{"formula": "oxygen vacancy in amorphous mixed Ga–Zn oxide, metal ratio Ga:Zn = 1:2", "case": "156-atom sample no. 4", "xc": "HISS + transition-state theory with r2SCAN prefactors", "remark": "a learned potential made the glass; not checked against measurements; the highest saddle's energy is only estimated", "log10 of the defect's diffusivity in cm²/s (at 100 °C, Fermi level at the conduction band minimum, with trapping at charge 0)": -37.2, "log10 of the defect's diffusivity in cm²/s (at 200 °C, Fermi level at the conduction band minimum, with trapping at charge 0)": -29.3, "log10 of the defect's diffusivity in cm²/s (at 300 °C, Fermi level at the conduction band minimum, with trapping at charge 0)": -24.2, "log10 of the defect's diffusivity in cm²/s (at 400 °C, Fermi level at the conduction band minimum, with trapping at charge 0)": -20.6}
{"formula": "H interstitial in 2:3:1 (In:Ga:Zn) amorphous In-Ga-Zn oxide", "case": "174-atom sample no. 3", "xc": "HSE06 + transition-state theory with r2SCAN prefactors", "remark": "a learned potential made the glass; the activation energy is too high, to judge by measurements", "log10 of the defect's diffusivity in cm²/s (charge +1, at 100 °C)": -16.9, "log10 of the defect's diffusivity in cm²/s (charge +1, at 200 °C)": -13.7, "log10 of the defect's diffusivity in cm²/s (charge +1, at 300 °C)": -11.6, "log10 of the defect's diffusivity in cm²/s (charge +1, at 400 °C)": -10.1}
{"formula": "H interstitial in low-density amorphous InGaZnO4 (5.24 g/cm³)", "case": "168-atom sample no. 5", "xc": "HSE06 (relaxed in HSE06) + transition-state theory with r2SCAN prefactors", "remark": "a learned potential made the glass; the activation energy is too high, to judge by measurements", "log10 of the defect's diffusivity in cm²/s (charge +1, at 100 °C)": -15.8, "log10 of the defect's diffusivity in cm²/s (charge +1, at 200 °C)": -12.8, "log10 of the defect's diffusivity in cm²/s (charge +1, at 300 °C)": -11.0, "log10 of the defect's diffusivity in cm²/s (charge +1, at 400 °C)": -9.7}
{"formula": "oxygen vacancy in amorphous indium–gallium–zinc oxide (In:Ga:Zn atomic ratio 1:1:2)", "case": "162-atom sample no. 7", "xc": "HSE06 + transition-state theory with r2SCAN prefactors", "remark": "a learned potential made the glass; not checked against measurements; corrected for the glass's own relaxation", "log10 of the defect's diffusivity in cm²/s (at 100 °C, Fermi level at the conduction band minimum, with trapping at charge 0)": -21.2, "log10 of the defect's diffusivity in cm²/s (at 200 °C, Fermi level at the conduction band minimum, with trapping at charge 0)": -16.9, "log10 of the defect's diffusivity in cm²/s (at 300 °C, Fermi level at the conduction band minimum, with trapping at charge 0)": -14.2, "log10 of the defect's diffusivity in cm²/s (at 400 °C, Fermi level at the conduction band minimum, with trapping at charge 0)": -12.4}
{"formula": "oxygen vacancy in amorphous mixed Ga–Zn oxide, metal ratio Ga:Zn = 5:1", "case": "174-atom sample no. 2", "xc": "HISS + transition-state theory with r2SCAN prefactors", "remark": "a learned potential made the glass; not checked against measurements", "log10 of the defect's diffusivity in cm²/s (charge +2, at 100 °C)": -27.9, "log10 of the defect's diffusivity in cm²/s (charge +2, at 200 °C)": -22.1, "log10 of the defect's diffusivity in cm²/s (charge +2, at 300 °C)": -18.2, "log10 of the defect's diffusivity in cm²/s (charge +2, at 400 °C)": -15.5}
{"formula": "oxygen vacancy in amorphous mixed In–Zn oxide, metal ratio In:Zn = 1:1", "case": "162-atom sample no. 7", "xc": "HISS + transition-state theory with r2SCAN prefactors", "remark": "a learned potential made the glass; not checked against measurements; corrected for the glass's own relaxation", "log10 of the defect's diffusivity in cm²/s (charge +2, at 100 °C)": -22.2, "log10 of the defect's diffusivity in cm²/s (charge +2, at 200 °C)": -17.9, "log10 of the defect's diffusivity in cm²/s (charge +2, at 300 °C)": -15.1, "log10 of the defect's diffusivity in cm²/s (charge +2, at 400 °C)": -13.1}
{"formula": "oxygen vacancy in amorphous mixed Ga–Zn oxide, metal ratio Ga:Zn = 2:1", "case": "168-atom sample no. 1", "xc": "r2SCAN + transition-state theory", "remark": "a learned potential made the glass; not checked against measurements", "log10 of the defect's diffusivity in cm²/s (at 100 °C, Fermi level at the conduction band minimum, with trapping at charge 0)": -27.1, "log10 of the defect's diffusivity in cm²/s (at 200 °C, Fermi level at the conduction band minimum, with trapping at charge 0)": -21.7, "log10 of the defect's diffusivity in cm²/s (at 300 °C, Fermi level at the conduction band minimum, with trapping at charge 0)": -18.2, "log10 of the defect's diffusivity in cm²/s (at 400 °C, Fermi level at the conduction band minimum, with trapping at charge 0)": -15.7}
{"formula": "oxygen vacancy in amorphous mixed In–Zn oxide, metal ratio In:Zn = 2:1", "case": "mean over samples", "xc": "HSE06 + transition-state theory with r2SCAN prefactors", "remark": "a learned potential made the glass; not checked against measurements", "log10 of the defect's diffusivity in cm²/s (at 100 °C, Fermi level at the conduction band minimum, with trapping at charge 0)": -16.0, "log10 of the defect's diffusivity in cm²/s (at 200 °C, Fermi level at the conduction band minimum, with trapping at charge 0)": -12.8, "log10 of the defect's diffusivity in cm²/s (at 300 °C, Fermi level at the conduction band minimum, with trapping at charge 0)": -10.7, "log10 of the defect's diffusivity in cm²/s (at 400 °C, Fermi level at the conduction band minimum, with trapping at charge 0)": -9.2}